Relaxed structures from a DFT study of MoO2Cl2 adsorbed on bare IrO2(110)

They can include metastable forms and reference structures, such as a clean host or a free molecule. Learned potentials proposed many of the starting structures, and made any amorphous part.

A slab (Cl2Ir36MoO74), relaxed in r2SCAN+rVV10 with the first 36 atoms held:
113
Lattice="11.395 0 0 -4.3741 10.5221 0 0 0 30" pbc="T T F"
O 0 0 5
O 8.767 1.754 5
O 6.139 3.507 5
O 3.51 5.261 5
O 0.882 7.015 5
O -1.746 8.768 5
O 2.398 0.747 6.21
Ir 4.383 0.877 6.21
Ir 10.081 0.877 6.21
O 6.369 1.006 6.21
O -0.23 2.501 6.21
Ir 1.755 2.631 6.21
Ir 7.453 2.631 6.21
O 3.741 2.76 6.21
O 8.537 4.255 6.21
Ir -0.873 4.384 6.21
Ir 4.824 4.384 6.21
O 1.113 4.513 6.21
O 5.908 6.008 6.21
Ir 2.196 6.138 6.21
Ir 7.894 6.138 6.21
O -1.516 6.267 6.21
O 3.28 7.762 6.21
Ir -0.432 7.891 6.21
Ir 5.266 7.891 6.21
O 7.251 8.021 6.21
O 0.652 9.516 6.21
Ir -3.06 9.645 6.21
Ir 2.638 9.645 6.21
O 4.623 9.774 6.21
O 0 0 7.419
O 8.767 1.754 7.419
O 6.139 3.507 7.419
O 3.51 5.261 7.419
O 0.882 7.015 7.419
O -1.746 8.768 7.419
O 4.519 1.074 8.126
O 1.852 2.775 8.129
O -0.762 4.555 8.125
O 7.99 6.277 8.13
O 5.381 8.057 8.128
O 2.764 9.839 8.126
Ir 5.735 0.057 9.346
O 2.029 0.182 9.294
Ir 3.113 1.808 9.342
O -0.606 1.942 9.29
Ir 0.472 3.57 9.341
O 8.167 3.694 9.294
Ir -2.147 5.315 9.346
O 5.536 5.445 9.294
Ir 6.622 7.065 9.345
O 2.903 7.201 9.287
Ir 3.987 8.826 9.341
O 0.275 8.957 9.292
Ir 0.046 0.054 9.36
O 6.822 1.681 9.438
Ir 8.807 1.81 9.365
O 4.193 3.436 9.432
Ir 6.179 3.565 9.369
O 1.565 5.191 9.413
Ir 3.549 5.32 9.366
O -1.067 6.945 9.412
Ir 0.916 7.076 9.357
O 7.704 8.694 9.424
Ir -1.706 8.825 9.378
O 5.077 10.448 9.434
O 4.328 0.794 10.567
O 1.714 2.562 10.553
O -0.849 4.423 10.556
O 7.902 6.145 10.57
O 5.215 7.816 10.554
O 2.579 9.556 10.563
O 0.09 0.134 11.312
O 8.845 1.877 11.312
O 6.223 3.631 11.32
O 3.603 5.383 11.317
O 0.981 7.151 11.315
O -1.657 8.896 11.354
Ir 4.47 1.005 12.478
Ir 10.155 1.009 12.541
O 6.453 1.129 12.522
O -0.144 2.616 12.53
Ir 1.843 2.762 12.453
Ir 7.537 2.756 12.547
O 3.825 2.885 12.528
O 8.624 4.366 12.547
Ir -0.78 4.492 12.536
O 1.21 4.636 12.464
Ir 2.296 6.254 12.549
Ir 7.988 6.254 12.515
O -1.412 6.376 12.478
Ir -0.298 7.981 12.547
Ir 5.354 8.011 12.456
O 7.325 8.156 12.504
Ir -3.018 9.809 12.545
Ir 2.727 9.773 12.47
O 4.708 9.894 12.52
O 2.477 0.889 12.642
Ir 4.916 4.508 12.552
O 5.998 6.129 12.582
O 3.372 7.883 12.601
O 0.745 9.639 12.638
O 0.047 0.124 13.713
O 8.823 1.837 13.699
O 6.207 3.597 13.713
O 3.586 5.362 13.711
O 0.994 7.126 13.716
O -1.696 8.835 13.874
O 8.092 6.465 14.535
Cl -0.665 4.485 14.806
Mo -2.459 7.843 15.244
O -3.623 8.784 15.982
Cl -0.983 7.292 16.823

A slab (Cl2Ir36MoO74), relaxed in r2SCAN+rVV10 with the first 36 atoms held:
113
Lattice="11.395 0 0 -4.3741 10.5221 0 0 0 30" pbc="T T F"
O 0 0 5
O 8.767 1.754 5
O 6.139 3.507 5
O 3.51 5.261 5
O 0.882 7.015 5
O -1.746 8.768 5
O 2.398 0.747 6.21
Ir 4.383 0.877 6.21
Ir 10.081 0.877 6.21
O 6.369 1.006 6.21
O -0.23 2.501 6.21
Ir 1.755 2.631 6.21
Ir 7.453 2.631 6.21
O 3.741 2.76 6.21
O 8.537 4.255 6.21
Ir -0.873 4.384 6.21
Ir 4.824 4.384 6.21
O 1.113 4.513 6.21
O 5.908 6.008 6.21
Ir 2.196 6.138 6.21
Ir 7.894 6.138 6.21
O -1.516 6.267 6.21
O 3.28 7.762 6.21
Ir -0.432 7.891 6.21
Ir 5.266 7.891 6.21
O 7.251 8.021 6.21
O 0.652 9.516 6.21
Ir -3.06 9.645 6.21
Ir 2.638 9.645 6.21
O 4.623 9.774 6.21
O 0 0 7.419
O 8.767 1.754 7.419
O 6.139 3.507 7.419
O 3.51 5.261 7.419
O 0.882 7.015 7.419
O -1.746 8.768 7.419
O 4.285 0.73 8.129
O 1.637 2.46 8.124
O -0.967 4.239 8.13
O 7.782 5.965 8.128
O 5.133 7.698 8.126
O 2.505 9.442 8.125
O 6.747 1.561 9.293
Ir 3.021 1.699 9.341
O 4.11 3.319 9.289
Ir 0.405 3.447 9.346
O 1.486 5.068 9.293
Ir 9.174 5.2 9.345
O -1.141 6.825 9.293
Ir 6.538 6.957 9.341
O 7.622 8.582 9.286
Ir 3.91 8.709 9.346
O 4.992 10.335 9.291
Ir 1.288 10.459 9.342
O 1.944 0.067 9.413
Ir 8.727 1.693 9.378
O -0.687 1.824 9.412
Ir 6.103 3.442 9.36
O 8.086 3.576 9.424
Ir 3.471 5.2 9.365
O 5.458 5.328 9.434
Ir 0.842 6.953 9.368
O 2.828 7.082 9.438
Ir -1.788 8.707 9.366
O 0.199 8.836 9.432
Ir 6.974 10.464 9.357
O 4.427 0.938 10.553
O 1.725 2.59 10.556
O -0.88 4.371 10.569
O 7.941 6.212 10.554
O 5.322 7.976 10.563
O 2.689 9.725 10.567
O 6.045 3.369 11.312
O 3.422 5.137 11.312
O 0.797 6.885 11.32
O -1.827 8.633 11.317
O 6.929 10.375 11.314
O 8.678 1.618 11.354
O 2.318 0.607 12.464
Ir 4.291 0.741 12.453
Ir 10.045 0.715 12.547
O -0.296 2.359 12.477
Ir 1.686 2.5 12.536
Ir 7.313 2.525 12.545
O 3.663 2.632 12.53
O 8.435 4.131 12.503
Ir -0.949 4.249 12.515
Ir 4.726 4.261 12.541
O 1.039 4.386 12.547
O 5.826 5.88 12.519
Ir 2.108 6.008 12.547
Ir 7.812 6.006 12.455
O 3.194 7.633 12.521
Ir 5.177 7.756 12.469
O 0.564 9.385 12.527
Ir -3.133 9.505 12.549
Ir 2.548 9.512 12.477
O 6.264 0.875 12.642
O -1.597 6.134 12.582
Ir -0.516 7.755 12.552
O 7.17 7.885 12.6
O 4.54 9.636 12.638
O 6.037 3.412 13.713
O 3.45 5.173 13.699
O 0.821 6.913 13.713
O -1.815 8.655 13.711
O 6.956 10.372 13.716
O 8.72 1.679 13.874
O -1.104 4.075 14.535
Cl 1.735 2.397 14.806
Mo 9.34 2.767 15.244
O 8.023 3.482 15.976
Cl 10.408 1.612 16.826

A slab (Cl2Ir36MoO74), relaxed in r2SCAN+rVV10 with the first 36 atoms held:
113
Lattice="11.395 0 0 -4.3741 10.5221 0 0 0 30" pbc="T T F"
O 0 0 5
O 8.767 1.754 5
O 6.139 3.507 5
O 3.51 5.261 5
O 0.882 7.015 5
O -1.746 8.768 5
O 2.398 0.747 6.21
Ir 4.383 0.877 6.21
Ir 10.081 0.877 6.21
O 6.369 1.006 6.21
O -0.23 2.501 6.21
Ir 1.755 2.631 6.21
Ir 7.453 2.631 6.21
O 3.741 2.76 6.21
O 8.537 4.255 6.21
Ir -0.873 4.384 6.21
Ir 4.824 4.384 6.21
O 1.113 4.513 6.21
O 5.908 6.008 6.21
Ir 2.196 6.138 6.21
Ir 7.894 6.138 6.21
O -1.516 6.267 6.21
O 3.28 7.762 6.21
Ir -0.432 7.891 6.21
Ir 5.266 7.891 6.21
O 7.251 8.021 6.21
O 0.652 9.516 6.21
Ir -3.06 9.645 6.21
Ir 2.638 9.645 6.21
O 4.623 9.774 6.21
O 0 0 7.419
O 8.767 1.754 7.419
O 6.139 3.507 7.419
O 3.51 5.261 7.419
O 0.882 7.015 7.419
O -1.746 8.768 7.419
O 4.274 0.708 8.128
O 1.625 2.44 8.126
O -1.003 4.184 8.126
O 7.798 5.994 8.13
O 5.15 7.724 8.125
O 2.546 9.504 8.13
O 6.746 1.568 9.294
Ir 3.03 1.7 9.341
O 4.114 3.324 9.287
Ir 0.403 3.451 9.346
O 1.484 5.078 9.293
Ir 9.175 5.201 9.342
O -1.135 6.826 9.295
Ir 6.534 6.964 9.341
O 7.623 8.583 9.29
Ir 3.918 8.711 9.346
O 4.999 10.332 9.294
Ir 1.292 10.465 9.345
O 1.95 0.071 9.434
Ir 8.729 1.695 9.369
O -0.68 1.825 9.437
Ir 6.099 3.45 9.366
O 8.086 3.579 9.431
Ir 3.466 5.207 9.358
O 5.457 5.332 9.413
Ir 0.845 6.958 9.379
O 2.826 7.089 9.411
Ir -1.779 8.706 9.36
O 0.204 8.841 9.423
Ir 6.984 10.464 9.365
O 4.433 0.954 10.554
O 1.814 2.719 10.563
O -0.818 4.468 10.567
O 7.94 6.203 10.553
O 5.239 7.856 10.556
O 2.634 9.636 10.57
O 8.686 1.631 11.32
O 6.061 3.378 11.318
O 3.423 5.121 11.315
O -1.835 8.636 11.312
O 6.937 10.405 11.312
O 0.798 6.886 11.354
O 2.321 0.625 12.52
Ir 4.306 0.752 12.456
Ir 9.997 0.753 12.547
O -0.311 2.379 12.522
Ir 1.671 2.502 12.47
O 8.453 4.131 12.528
Ir -0.958 4.258 12.478
Ir 4.756 4.25 12.549
O 5.833 5.874 12.465
Ir 2.165 5.983 12.548
Ir 7.807 6.009 12.454
O 3.219 7.627 12.479
Ir -0.566 7.793 12.546
Ir 5.201 7.768 12.536
O 7.178 7.899 12.531
O 0.556 9.399 12.505
Ir -3.154 9.529 12.542
Ir 2.566 9.517 12.515
O 4.554 9.653 12.546
O 6.292 0.88 12.581
Ir 7.373 2.501 12.552
O 3.665 2.631 12.601
O 1.034 4.382 12.638
O -1.616 6.143 12.642
O 8.71 1.659 13.713
O 6.074 3.401 13.711
O 3.45 5.117 13.716
O -1.843 8.68 13.713
O 6.966 10.441 13.7
O 0.841 6.948 13.875
O 2.413 9.346 14.536
Cl 5.25 7.665 14.807
Mo 1.461 8.037 15.244
O 0.144 8.753 15.975
Cl 2.526 6.885 16.829

A slab (Cl2Ir36MoO74), relaxed in r2SCAN+rVV10 with the first 36 atoms held:
113
Lattice="11.395 0 0 -4.3741 10.5221 0 0 0 30" pbc="T T F"
O 0 0 5
O 8.767 1.754 5
O 6.139 3.507 5
O 3.51 5.261 5
O 0.882 7.015 5
O -1.746 8.768 5
O 2.398 0.747 6.21
Ir 4.383 0.877 6.21
Ir 10.081 0.877 6.21
O 6.369 1.006 6.21
O -0.23 2.501 6.21
Ir 1.755 2.631 6.21
Ir 7.453 2.631 6.21
O 3.741 2.76 6.21
O 8.537 4.255 6.21
Ir -0.873 4.384 6.21
Ir 4.824 4.384 6.21
O 1.113 4.513 6.21
O 5.908 6.008 6.21
Ir 2.196 6.138 6.21
Ir 7.894 6.138 6.21
O -1.516 6.267 6.21
O 3.28 7.762 6.21
Ir -0.432 7.891 6.21
Ir 5.266 7.891 6.21
O 7.251 8.021 6.21
O 0.652 9.516 6.21
Ir -3.06 9.645 6.21
Ir 2.638 9.645 6.21
O 4.623 9.774 6.21
O 0 0 7.419
O 8.767 1.754 7.419
O 6.139 3.507 7.419
O 3.51 5.261 7.419
O 0.882 7.015 7.419
O -1.746 8.768 7.419
O 4.518 1.079 8.124
O 1.853 2.762 8.129
O -0.769 4.55 8.128
O 8.026 6.336 8.126
O 5.38 8.052 8.128
O 2.722 9.787 8.129
Ir 5.723 0.064 9.347
O 2.032 0.181 9.299
Ir 3.119 1.802 9.347
O -0.606 1.935 9.294
Ir 0.477 3.562 9.337
O 8.158 3.694 9.292
Ir -2.159 5.318 9.346
O 5.535 5.443 9.292
Ir 6.621 7.063 9.346
O 2.902 7.198 9.293
Ir 3.988 8.823 9.338
O 0.269 8.961 9.299
Ir 0.043 0.053 9.361
O 6.822 1.68 9.416
Ir 8.805 1.809 9.366
O 4.189 3.437 9.416
Ir 6.175 3.563 9.363
O 1.559 5.188 9.424
Ir 3.546 5.318 9.366
O -1.068 6.941 9.427
Ir 0.914 7.075 9.361
O 7.701 8.693 9.429
Ir -1.71 8.822 9.378
O 5.074 10.447 9.425
O 4.407 0.912 10.574
O 1.712 2.568 10.555
O -0.92 4.304 10.553
O 7.895 6.139 10.575
O 5.21 7.817 10.553
O 2.595 9.58 10.555
O 0.078 0.133 11.316
O 8.838 1.873 11.319
O 6.218 3.627 11.316
O 3.592 5.372 11.319
O 0.975 7.135 11.315
O -1.665 8.888 11.349
O 6.448 1.125 12.501
Ir 1.843 2.747 12.458
O 3.818 2.878 12.5
Ir -0.79 4.498 12.454
O 1.196 4.625 12.526
Ir 7.972 6.255 12.526
O -1.414 6.374 12.502
Ir -0.298 7.981 12.542
Ir 5.335 8.011 12.457
O 7.307 8.151 12.519
Ir -3.029 9.795 12.542
Ir 2.712 9.773 12.458
O 4.694 9.895 12.527
O 2.462 0.869 12.577
Ir 4.456 0.988 12.569
Ir 10.146 1.008 12.553
O -0.147 2.619 12.596
Ir 7.525 2.751 12.55
O 8.619 4.367 12.574
Ir 4.906 4.497 12.55
O 5.977 6.127 12.577
Ir 2.291 6.248 12.554
O 3.355 7.885 12.596
O 0.742 9.624 12.578
O 0.042 0.109 13.72
O 8.826 1.86 13.713
O 6.222 3.633 13.706
O 3.585 5.358 13.713
O 0.965 7.095 13.719
O -1.713 8.816 13.857
O 8.136 6.427 14.537
Cl 4.476 1.024 14.843
Mo -2.43 7.825 15.243
O -1.202 7.223 16.197
Cl 7.543 8.983 16.513

A slab (Cl2Ir36MoO74), relaxed in rev-vdW-DF2 with the first 36 atoms held:
113
Lattice="11.4679 0 0 -4.4021 10.5894 0 0 0 30.192" pbc="T T F"
O 0 0 5.032
O 8.823 1.765 5.032
O 6.178 3.529 5.032
O 3.533 5.295 5.032
O 0.888 7.06 5.032
O -1.757 8.824 5.032
O 2.413 0.752 6.25
Ir 4.411 0.883 6.25
Ir 10.146 0.883 6.25
O 6.41 1.012 6.25
O -0.232 2.517 6.25
Ir 1.766 2.648 6.25
Ir 7.501 2.648 6.25
O 3.765 2.778 6.25
O 8.592 4.282 6.25
Ir -0.879 4.412 6.25
Ir 4.855 4.412 6.25
O 1.12 4.542 6.25
O 5.946 6.046 6.25
Ir 2.21 6.177 6.25
Ir 7.944 6.177 6.25
O -1.526 6.307 6.25
O 3.301 7.812 6.25
Ir -0.435 7.941 6.25
Ir 5.3 7.941 6.25
O 7.297 8.072 6.25
O 0.656 9.577 6.25
Ir -3.08 9.707 6.25
Ir 2.655 9.707 6.25
O 4.653 9.837 6.25
O 0 0 7.467
O 8.823 1.765 7.467
O 6.178 3.529 7.467
O 3.533 5.295 7.467
O 0.888 7.06 7.467
O -1.757 8.824 7.467
O 4.256 0.646 8.189
O 1.615 2.421 8.192
O -1.035 4.189 8.199
O 7.798 5.947 8.199
O 5.149 7.715 8.192
O 2.495 9.473 8.189
O 6.776 1.561 9.329
O 4.131 3.326 9.332
O 1.48 5.088 9.341
O 7.663 8.614 9.341
O 5.018 10.386 9.332
Ir 3.043 1.687 9.406
Ir 8.773 1.689 9.427
Ir 0.394 3.452 9.408
Ir 6.127 3.455 9.427
Ir 3.48 5.218 9.432
Ir 9.215 5.217 9.425
O -1.165 6.848 9.35
Ir 0.835 6.982 9.434
Ir 6.569 6.984 9.408
Ir -1.809 8.746 9.434
Ir 3.922 8.752 9.406
Ir 1.282 10.514 9.409
Ir 7.016 10.511 9.432
O 1.949 0.052 9.521
O -0.695 1.813 9.505
O 8.122 3.579 9.493
O 5.474 5.349 9.505
O 2.832 7.114 9.521
O 0.19 8.877 9.526
O 4.47 0.967 10.631
O 1.826 2.72 10.624
O -0.889 4.368 10.648
O 7.907 6.151 10.648
O 5.343 8.025 10.624
O 2.71 9.793 10.631
O 8.719 1.6 11.394
O 6.066 3.37 11.394
O 3.431 5.145 11.402
O 0.795 6.915 11.4
O -1.855 8.683 11.4
O 6.966 10.438 11.402
Ir 1.662 2.485 12.55
O 8.483 4.12 12.499
Ir 5.189 7.783 12.55
O 2.315 0.602 12.646
Ir 4.305 0.722 12.569
Ir 10.039 0.722 12.639
O -0.321 2.35 12.616
Ir 7.39 2.482 12.625
Ir -0.98 4.255 12.596
Ir 4.748 4.252 12.639
O 5.827 5.901 12.616
Ir 2.107 6.019 12.642
Ir 7.838 6.023 12.596
O -1.625 6.158 12.583
O 3.2 7.663 12.646
Ir -0.533 7.795 12.632
Ir 2.547 9.546 12.569
Ir -3.186 9.55 12.642
O 6.301 0.849 12.71
O 3.655 2.616 12.702
O 1.025 4.377 12.685
O 7.181 7.921 12.685
O 0.559 9.431 12.66
O 4.546 9.674 12.702
O 8.725 1.631 13.805
O 6.092 3.388 13.805
O 3.443 5.157 13.814
O 0.786 6.916 13.811
O -1.851 8.675 13.811
O 6.973 10.453 13.814
O -1.18 4.304 14.58
O 7.961 5.857 14.58
Mo 9.117 5.071 15.638
Cl 8.089 3.53 16.884
Cl -1.314 6.624 16.861

A slab (Cl2Ir36MoO74), relaxed in vdW-DF2 with the first 36 atoms held:
113
Lattice="11.7722 0 0 -4.5189 10.8703 0 0 0 30.993" pbc="T T F"
O 0 0 5.166
O 9.057 1.812 5.166
O 6.342 3.623 5.166
O 3.626 5.435 5.166
O 0.911 7.247 5.166
O -1.804 9.058 5.166
O 2.477 0.772 6.416
Ir 4.528 0.906 6.416
Ir 10.415 0.906 6.416
O 6.58 1.039 6.416
O -0.238 2.584 6.416
Ir 1.813 2.718 6.416
Ir 7.7 2.718 6.416
O 3.865 2.851 6.416
O 8.82 4.396 6.416
Ir -0.902 4.529 6.416
Ir 4.984 4.529 6.416
O 1.15 4.662 6.416
O 6.104 6.207 6.416
Ir 2.269 6.341 6.416
Ir 8.155 6.341 6.416
O -1.566 6.474 6.416
O 3.389 8.019 6.416
Ir -0.446 8.152 6.416
Ir 5.44 8.152 6.416
O 7.491 8.287 6.416
O 0.674 9.831 6.416
Ir -3.161 9.964 6.416
Ir 2.725 9.964 6.416
O 4.776 10.098 6.416
O 0 0 7.665
O 9.057 1.812 7.665
O 6.342 3.623 7.665
O 3.626 5.435 7.665
O 0.911 7.247 7.665
O -1.804 9.058 7.665
O 4.396 0.704 8.413
O 1.682 2.525 8.417
O -1.038 4.336 8.425
O 8.029 6.14 8.425
O 5.312 7.958 8.417
O 2.589 9.764 8.413
O 6.966 1.618 9.602
O 4.251 3.43 9.604
O 1.531 5.24 9.613
O -1.184 7.047 9.62
O 7.878 8.86 9.613
O 5.162 10.677 9.604
Ir 3.135 1.75 9.665
Ir 9.018 1.751 9.683
O -0.701 1.882 9.748
Ir 0.417 3.563 9.669
Ir 6.301 3.564 9.683
O 8.351 3.694 9.739
Ir 3.585 5.375 9.688
Ir 9.473 5.375 9.687
O 5.634 5.51 9.747
Ir 0.871 7.186 9.689
Ir 6.757 7.188 9.669
Ir -1.844 8.998 9.689
Ir 4.039 9.002 9.665
Ir 1.328 10.812 9.668
Ir 7.214 10.809 9.688
O 2.013 0.073 9.76
O 2.922 7.322 9.76
O 0.208 9.133 9.763
O 4.584 0.985 10.927
O 1.872 2.785 10.92
O -0.9 4.497 10.944
O 8.125 6.33 10.944
O 5.48 8.232 10.92
O 2.777 10.046 10.927
O 8.973 1.677 11.704
O 6.25 3.495 11.704
O 3.547 5.318 11.712
O 0.843 7.138 11.709
O -1.878 8.953 11.709
O 7.176 10.752 11.712
Ir 4.445 0.78 12.921
Ir 1.732 2.591 12.902
O 8.733 4.266 12.854
Ir -0.98 4.407 12.94
Ir 8.073 6.222 12.94
O -1.641 6.362 12.924
Ir 5.354 8.029 12.902
Ir 2.641 9.839 12.921
O 2.402 0.656 13.01
Ir 10.332 0.781 12.992
O -0.303 2.451 12.978
Ir 7.612 2.586 12.975
Ir 4.9 4.405 12.992
O 1.079 4.533 13.037
O 6.007 6.096 12.977
Ir 2.188 6.217 12.995
O 3.311 7.905 13.01
Ir -0.521 8.04 12.981
O 7.398 8.172 13.037
O 0.599 9.718 13.02
Ir -3.244 9.842 12.995
O 6.494 0.911 13.065
O 3.778 2.725 13.06
O 4.693 9.97 13.06
O 8.982 1.715 14.18
O 6.282 3.517 14.18
O 3.557 5.329 14.19
O 0.827 7.132 14.185
O -1.877 8.936 14.185
O 7.182 10.765 14.19
O -1.188 4.474 14.997
O 8.214 6.055 14.997
Mo 9.384 5.242 16.056
Cl 8.329 3.66 17.295
Cl -1.351 6.797 17.346

A slab (Cl2Ir36MoO74), relaxed in rev-vdW-DF2 with the first 36 atoms held:
113
Lattice="11.4679 0 0 -4.4021 10.5894 0 0 0 30.192" pbc="T T F"
O 0 0 5.032
O 8.823 1.765 5.032
O 6.178 3.529 5.032
O 3.533 5.295 5.032
O 0.888 7.06 5.032
O -1.757 8.824 5.032
O 2.413 0.752 6.25
Ir 4.411 0.883 6.25
Ir 10.146 0.883 6.25
O 6.41 1.012 6.25
O -0.232 2.517 6.25
Ir 1.766 2.648 6.25
Ir 7.501 2.648 6.25
O 3.765 2.778 6.25
O 8.592 4.282 6.25
Ir -0.879 4.412 6.25
Ir 4.855 4.412 6.25
O 1.12 4.542 6.25
O 5.946 6.046 6.25
Ir 2.21 6.177 6.25
Ir 7.944 6.177 6.25
O -1.526 6.307 6.25
O 3.301 7.812 6.25
Ir -0.435 7.941 6.25
Ir 5.3 7.941 6.25
O 7.297 8.072 6.25
O 0.656 9.577 6.25
Ir -3.08 9.707 6.25
Ir 2.655 9.707 6.25
O 4.653 9.837 6.25
O 0 0 7.467
O 8.823 1.765 7.467
O 6.178 3.529 7.467
O 3.533 5.295 7.467
O 0.888 7.06 7.467
O -1.757 8.824 7.467
O 4.579 1.134 8.193
O 1.915 2.85 8.197
O -0.733 4.646 8.195
O 8.105 6.419 8.195
O 5.46 8.168 8.195
O 2.785 9.922 8.197
O 2.06 0.205 9.34
O -0.595 1.971 9.333
O 8.225 3.739 9.334
O 5.585 5.501 9.334
O 2.936 7.267 9.332
O 0.286 9.041 9.341
Ir 0.059 0.076 9.424
Ir 5.776 0.086 9.416
Ir 3.151 1.837 9.416
Ir 8.877 1.843 9.429
Ir 0.496 3.609 9.405
Ir 6.23 3.608 9.426
Ir -2.156 5.373 9.415
Ir 3.583 5.375 9.429
Ir 0.935 7.143 9.423
Ir 6.676 7.132 9.415
Ir -1.706 8.902 9.44
Ir 4.03 8.903 9.405
O 6.881 1.716 9.505
O 4.232 3.483 9.505
O 1.585 5.246 9.514
O -1.06 7.01 9.516
O 7.767 8.772 9.518
O 5.123 10.537 9.515
O 1.72 2.583 10.627
O -0.925 4.331 10.624
O 5.242 7.868 10.623
O 2.611 9.638 10.627
O 4.443 0.93 10.656
O 7.948 6.182 10.655
O 0.104 0.174 11.394
O 8.921 1.925 11.396
O 6.284 3.691 11.393
O 3.64 5.447 11.395
O 1.007 7.22 11.391
O -1.648 8.987 11.423
Ir -0.766 4.572 12.547
Ir 5.397 8.108 12.549
Ir 10.24 1.058 12.64
O 6.516 1.17 12.597
Ir 1.88 2.809 12.551
Ir 7.602 2.813 12.635
O 3.864 2.937 12.596
Ir 4.965 4.57 12.634
O 1.228 4.693 12.633
Ir 2.334 6.333 12.64
Ir 8.05 6.341 12.616
O -1.394 6.455 12.59
Ir -0.274 8.076 12.625
O 7.377 8.246 12.602
Ir -3.02 9.899 12.626
Ir 2.759 9.879 12.551
O 4.748 9.997 12.634
O 2.504 0.921 12.68
Ir 4.512 1.036 12.662
O -0.118 2.685 12.706
O 8.706 4.442 12.679
O 6.044 6.215 12.678
O 3.408 7.984 12.705
O 0.778 9.729 12.68
O 0.068 0.15 13.814
O 8.909 1.914 13.806
O 6.288 3.698 13.799
O 3.636 5.435 13.805
O 0.999 7.182 13.812
O -1.695 8.914 13.942
O 8.224 6.543 14.63
Cl 4.536 1.079 14.945
Mo -2.409 7.94 15.361
O -1.169 7.325 16.313
Cl 7.638 9.108 16.637

A slab (Cl2Ir36MoO74), relaxed in vdW-DF2 with the first 36 atoms held:
113
Lattice="11.7722 0 0 -4.5189 10.8703 0 0 0 30.993" pbc="T T F"
O 0 0 5.166
O 9.057 1.812 5.166
O 6.342 3.623 5.166
O 3.626 5.435 5.166
O 0.911 7.247 5.166
O -1.804 9.058 5.166
O 2.477 0.772 6.416
Ir 4.528 0.906 6.416
Ir 10.415 0.906 6.416
O 6.58 1.039 6.416
O -0.238 2.584 6.416
Ir 1.813 2.718 6.416
Ir 7.7 2.718 6.416
O 3.865 2.851 6.416
O 8.82 4.396 6.416
Ir -0.902 4.529 6.416
Ir 4.984 4.529 6.416
O 1.15 4.662 6.416
O 6.104 6.207 6.416
Ir 2.269 6.341 6.416
Ir 8.155 6.341 6.416
O -1.566 6.474 6.416
O 3.389 8.019 6.416
Ir -0.446 8.152 6.416
Ir 5.44 8.152 6.416
O 7.491 8.287 6.416
O 0.674 9.831 6.416
Ir -3.161 9.964 6.416
Ir 2.725 9.964 6.416
O 4.776 10.098 6.416
O 0 0 7.665
O 9.057 1.812 7.665
O 6.342 3.623 7.665
O 3.626 5.435 7.665
O 0.911 7.247 7.665
O -1.804 9.058 7.665
O 4.672 1.121 8.419
O 1.939 2.888 8.421
O -0.778 4.731 8.419
O 8.293 6.548 8.421
O 5.58 8.346 8.419
O 2.834 10.147 8.421
O 2.103 0.191 9.614
O -0.622 2.005 9.603
O 8.431 3.819 9.605
O 5.721 5.628 9.605
O 3.002 7.442 9.602
O 0.281 9.262 9.614
Ir 0.048 0.058 9.677
Ir 5.914 0.068 9.677
O 7.049 1.739 9.747
Ir 3.223 1.863 9.678
Ir 9.099 1.871 9.684
O 4.33 3.553 9.746
Ir 0.496 3.684 9.664
Ir 6.382 3.684 9.682
Ir -2.228 5.495 9.675
Ir 3.666 5.497 9.683
Ir 0.946 7.313 9.676
Ir 6.84 7.299 9.675
Ir -1.764 9.118 9.699
Ir 4.123 9.12 9.663
O 1.613 5.363 9.754
O -1.103 7.174 9.76
O 7.959 8.982 9.761
O 5.245 10.795 9.755
O 1.768 2.655 10.923
O -0.948 4.447 10.92
O 5.382 8.079 10.918
O 2.683 9.897 10.922
O 4.55 0.938 10.952
O 8.147 6.327 10.953
O 0.08 0.141 11.702
O 9.132 1.937 11.706
O 6.425 3.748 11.703
O 3.712 5.551 11.705
O 1.01 7.372 11.699
O -1.718 9.185 11.74
Ir 1.901 2.84 12.902
Ir -0.814 4.65 12.897
O -1.453 6.583 12.946
Ir 5.511 8.281 12.896
Ir 2.804 10.097 12.901
O 2.539 0.903 13.033
Ir 4.603 1.021 13.02
Ir 10.48 1.045 12.993
O 6.664 1.159 12.96
Ir 7.776 2.846 12.987
O 3.939 2.974 12.96
O 8.909 4.519 13.036
Ir 5.07 4.648 12.986
O 1.234 4.774 12.994
O 6.176 6.338 13.032
Ir 2.371 6.455 12.993
Ir 8.237 6.47 12.963
Ir -0.3 8.243 12.972
O 7.542 8.429 12.951
O 0.773 9.941 13.032
Ir -3.135 10.124 12.973
O 4.845 10.221 12.994
O -0.151 2.713 13.061
O 3.472 8.151 13.059
O 0.04 0.112 14.186
O 9.12 1.926 14.181
O 6.427 3.755 14.174
O 3.707 5.539 14.18
O 1.002 7.332 14.183
O -1.771 9.096 14.36
O 8.425 6.729 15.043
Cl 4.618 1.048 15.361
Mo -2.465 8.108 15.802
O -1.194 7.457 16.729
Cl -3.856 9.336 17.123
